First-principles data

At the r2SCAN level, Na7O2(PO4) (P21) shows a crystallographic density Dx of 2.53 g/cc, an energy above the lowest-energy combination of other phases of 27 meV per atom and a cohesive energy per atom of 3.91 eV atom⁻¹.

According to r²SCAN+rVV10, Ba4Mg3AsO (I4/mcm) has a crystallographic density Dx of 3.87 g/cc, an energy above the lowest-energy combination of other phases of 154 meV per atom, a cohesive energy per atom of 3.19 eV atom⁻¹ and a total DOS at the Fermi energy of 0.49 per eV per atom.